Simulation summary

the reaction Mo((CH3)3CN)2Cl2* + Si* → Mo((CH3)3CN)2Cl* + SiCl* on Mo(110) | r²SCAN+rVV10//rev-vdW-DF2 (remark: the same calculation in rev-vdW-DF2 missed its lab check) | Ea relative to separately adsorbed reactants: 1.11 eV
reaction Ru(EtCp)(dmpd)* + O* → Ru(cyclo[C(CH2CH2)CHCHCHCH])(dmpd)* + OH* on Ru(10-11), dmpd: 2,4-dimethylpentadienyl | optB88-vdW//rev-vdW-DF2 (remark: the same calculation in rev-vdW-DF2 missed its lab check) | Ea relative to separately adsorbed reactants: 1.58 eV
Ir(CH2CHCH2)2* + O* → Ir(CH2CHCH2)(CH2CHCH)* + OH* on Ir(111) | r²SCAN+rVV10//rev-vdW-DF2 (remark: the same calculation in rev-vdW-DF2 missed its lab check; the barrier may be far too high, as the path may not begin at the reactant's lowest pose) | Ea relative to separately adsorbed reactants: 1.49 eV
the reaction CHCHO* + O* → CHCO* + OH* on Rh(211) | RPBE//rev-vdW-DF2 | Ea relative to separately adsorbed reactants: 1.81 eV